DFT results

Compound	Space group	Case	Functional	Result
NiTaSi	R3̄m	-	r2SCAN	unit cell dimension a 3.864 angstrom; cell length c 20.89 angstrom
CaSrSb	I4/mmm	Sn_{Sb} defect, substitution level 1/10	r2SCAN	unit cell dimension a 4.886 angstrom; cell length c 17.38 angstrom; mean distance between the dopant and its 9 nearest neighbours 3.394 angstrom; volumetric strain based on volume per atom -0.035 %
CrF₅	C2/c	Cl_{F} defect (site 2 of 3), substitution level 1/30	r2SCAN+rVV10	unit cell dimension a 9.326 angstrom; lattice constant b 4.936 angstrom; cell length c 7.012 angstrom; mean distance between the dopant and the closest atom 2.169 angstrom; volumetric strain based on volume per atom 5.227 %
Ga2Te5	I4/m	Ni substituting for Te (4-fold site), 1 in 20	r2SCAN	unit cell dimension a 8.046 angstrom; cell length c 6.922 angstrom; mean distance between the dopant and its 4 nearest neighbours 2.579 angstrom; volumetric strain based on volume per atom -2.527 %
Al₄Cu₃Ru	P4/mmm	In_{Al} defect, substitution level 1/16	r2SCAN	unit cell dimension a 4.190 angstrom; cell length c 6.021 angstrom; mean distance between the dopant and its 8 nearest neighbours 2.672 angstrom; volumetric strain based on volume per atom 1.849 %
Zr5Pb3P	P63/mcm	Se substituting for P, 1 in 4	r2SCAN	unit cell dimension a 8.686 angstrom; cell length c 6.079 angstrom; mean distance between the dopant and its 6 nearest neighbours 2.715 angstrom; volumetric strain based on volume per atom 0.540 %
Al₃LaGe₂	P6₃/mmc	Si_{Al} defect (7-fold site), substitution level 1/18	r2SCAN	unit cell dimension a 4.566 angstrom; cell length c 13.31 angstrom; mean distance between the dopant and its 7 nearest neighbours 2.741 angstrom; volumetric strain based on volume per atom -0.247 %
Pd₆MnHf	P6₃/mmc	Cr_{Mn} defect, 25% Cr doping	PBEsol	unit cell dimension a 5.539 angstrom; cell length c 8.991 angstrom; mean distance between the dopant and its 12 nearest neighbours 2.759 angstrom; volumetric strain based on volume per atom -0.109 %